First-principles data

SrBiAsO6 (#149)
functional: PBEsol+D3(BJ)
remark: doubtful: it includes the strain energy of another functional's geometry
energy of mixing from SrBi2O6 and SrAs2O6 in the P-31m structure: 24.19 meV/atom